Computed values

HSE06 predicts that orthorhombic GaRhS (Pmn21) (under uniaxial strain of +1% in the [010] direction) has a lowest ω_opt(Γ) (< 0 if imaginary) of 85.57 cm⁻¹.
LDA predicts that cubic Rh3IrTi4Sb4 (P-43m) (remark: doubtful: it includes the strain energy of another functional's geometry) has a ΔHf of -0.78 eV atom⁻¹.